Computed values

When an O atom (bonded to 2 Ga and 1 Zn; 3.06 Å from the defect) at interstitial H (charge -1; as a hydroxyl; nearest metals Ga at 2.5 Å, Zn at 2.6 Å, Ga at 2.7 Å, Zn at 2.7 Å and Zn at 2.9 Å) in amorphous Ga-Zn mixed oxide with a molar Ga-to-Zn ratio of 2:1 is calculated with HSE06 on r2SCAN geometries (remark: such values missed their lab check; a learned potential made the glass; metals trap two of the electrons; includes a lasting rearrangement of the glass), the ¹⁷O quadrupole coupling C_Q (eQV_zz/h) is 5.07 MHz.

We ran LAK on r2SCAN geometries on an O atom (bonded to 3 In and 1 Ga; 2.47 Å from the defect) at an O vacancy holding one H (charge +1; as H on metal; the missing O was bonded to 2 In and 1 Ga; nearest metals Ga at 2.0 Å, In at 2.1 Å, In at 2.2 Å, In at 3.4 Å and In at 3.6 Å) in amorphous In-Ga oxide (In:Ga = 2:1) (remark: such values missed their lab check; a learned potential made the glass; includes a lasting rearrangement of the glass) and found that its ¹⁷O quadrupole coupling C_Q (eQV_zz/h) is -1.85 MHz.

When an O atom (bonded to 2 In and 1 Ga; 3.58 Å from the defect) at an O vacancy (charge +2; the missing O was bonded to 2 In and 1 Ga; nearest metals In at 2.0 Å, Ga at 2.1 Å, Ga at 2.5 Å, In at 2.7 Å and Ga at 3.3 Å) in a-InGaZnO₄ (cooling rate 3 K/ps) is calculated with LAK on r2SCAN geometries (remark: such values missed their lab check; a learned potential made the glass), the ¹⁷O quadrupole coupling C_Q (eQV_zz/h) is 5.00 MHz.

We ran LAK on r2SCAN geometries on an O atom (bonded to 4 Zn; 3.00 Å from the defect) at an O vacancy with one H 3.0 Å away (charge -1; as H on metal; the missing O was bonded to 1 In and 2 Zn; the metals nearest to the vacant site are In at 1.5 Å, Zn at 1.7 Å, Zn at 2.6 Å, Ga at 3.1 Å and Zn at 3.1 Å) in amorphous mixed oxide of indium, gallium and zinc in the atomic proportions 1:1:4 (remark: such values missed their lab check; a learned potential made the glass; metals trap two of the electrons, and in HSE06 such forms are almost never as stable as charge +1) and found that its ¹⁷O quadrupole coupling C_Q (eQV_zz/h) is -1.82 MHz.

When an O atom (bonded to 4 Zn; 3.40 Å from the defect) at interstitial H (charge -1; as a hydroxyl; nearest metals In at 2.5 Å, Zn at 2.5 Å, Zn at 2.6 Å, Zn at 2.6 Å and Zn at 2.7 Å) in amorphous In-Zn mixed oxide with a molar In-to-Zn ratio of 1:3 is calculated with LAK on r2SCAN geometries (remark: such values missed their lab check; a learned potential made the glass; it may ionize in a larger cell; metals trap two of the electrons, and in HSE06 such forms are almost never as stable as charge +1; includes a lasting rearrangement of the glass), the ¹⁷O quadrupole coupling C_Q (eQV_zz/h) is 1.41 MHz.

We ran HSE06 on r2SCAN geometries on an O atom (neighbours Ga at 1.92 Å (which has 4 O), Ga at 2.00 Å (4 O), Zn at 2.06 Å (4 O), Zn at 2.26 Å (4 O); 2.39 Å from the defect) at an O vacancy (charge +2; the missing O was bonded to 1 Ga and 3 Zn; nearest metals Ga at 2.0 Å, Zn at 2.1 Å, Zn at 2.7 Å, Zn at 2.8 Å and Ga at 3.4 Å) in amorphous mixed oxide of indium, gallium and zinc in the atomic proportions 1:3:6 (remark: such values missed their lab check; a learned potential made the glass; the sign means little, as η is near 1) and found that its ¹⁷O quadrupole coupling C_Q (eQV_zz/h) is 2.51 MHz and its EFG asymmetry parameter η is 0.94.

When an O atom (bonded to 1 In, 1 Ga and 1 Zn at 1.86 to 2.06 Å) in amorphous mixed oxide of indium, gallium and zinc in the atomic proportions 2:3:1 (defect-free, melt-quenched sample 5) is calculated with HSE06 on r2SCAN geometries (remark: such values missed their lab check; a learned potential made the glass), the ¹⁷O quadrupole coupling C_Q (eQV_zz/h) is 4.84 MHz.

We ran r2SCAN on an O atom (bonded to 1 In and 2 Ga; 3.05 Å from the defect) at interstitial H (charge -1; as a hydroxyl; nearest metals Ga at 2.6 Å, In at 2.7 Å, In at 2.9 Å, In at 2.9 Å and Ga at 2.9 Å) in amorphous In-Ga mixed oxide with a molar In-to-Ga ratio of 1:1 (remark: such values missed their lab check; a learned potential made the glass; metals trap two of the electrons, and in HSE06 such forms are almost never as stable as charge +1) and found that its ¹⁷O quadrupole coupling C_Q (eQV_zz/h) is 4.89 MHz and its EFG asymmetry parameter η is 0.36.

When an O atom (bonded to 3 In and 1 Zn; 3.48 Å from the defect) at interstitial H (charge -1; as a hydroxyl; nearest metals Zn at 2.4 Å, Zn at 2.4 Å, Zn at 2.5 Å, In at 2.5 Å and In at 3.1 Å) in amorphous In-Zn mixed oxide with a molar In-to-Zn ratio of 5:1 is calculated with r2SCAN (remark: such values missed their lab check; a learned potential made the glass; metals trap two of the electrons, and in HSE06 such forms are almost never as stable as charge +1; includes a lasting rearrangement of the glass), the ¹⁷O quadrupole coupling C_Q (eQV_zz/h) is 2.33 MHz and the EFG asymmetry parameter η is 0.35.

When an O atom (bonded to 1 Ga and 2 Zn; 3.65 Å from the defect) at an O vacancy holding one H (charge +1; as H on metal; the missing O was bonded to 1 Ga and 2 Zn; nearest metals Ga at 1.9 Å, Zn at 1.9 Å, Zn at 2.5 Å, Ga at 3.3 Å and Zn at 3.4 Å) in amorphous mixed oxide of indium, gallium and zinc in the atomic proportions 1:1:2 is calculated with r2SCAN (remark: such values missed their lab check; a learned potential made the glass), the ¹⁷O quadrupole coupling C_Q (eQV_zz/h) is -3.28 MHz and the EFG asymmetry parameter η is 0.81.

When an O atom (neighbours Zn at 1.90 Å (which has 4 O), In at 2.09 Å (3 O), In at 2.19 Å (6 O); 3.41 Å from the defect) at an O vacancy with one H 3.6 Å away (charge -1; as H on metal; the missing O was bonded to 3 In; the metals nearest to the vacant site are Ga at 1.7 Å, In at 1.7 Å, In at 2.3 Å, In at 3.1 Å and In at 3.1 Å) in amorphous mixed oxide of indium, gallium and zinc in the atomic proportions 3:1:1 is calculated with r2SCAN (remark: such values missed their lab check; a learned potential made the glass; it may ionize in a larger cell; metals trap two of the electrons, and in HSE06 such forms are almost never as stable as charge +1), the ¹⁷O quadrupole coupling C_Q (eQV_zz/h) is 5.08 MHz and the EFG asymmetry parameter η is 0.66.

We ran HSE06 on r2SCAN geometries on an O atom (bonded to 3 In and 1 Zn; 3.00 Å from the defect) at interstitial H (charge +1; as a hydroxyl; nearest metals Zn at 2.5 Å, In at 2.6 Å, In at 2.7 Å, Zn at 2.9 Å and In at 3.1 Å) in amorphous mixed oxide of indium, gallium and zinc in the atomic proportions 2:1:2 (remark: such values missed their lab check; a learned potential made the glass; the sign means little, as η is near 1) and found that its ¹⁷O quadrupole coupling C_Q (eQV_zz/h) is -3.36 MHz.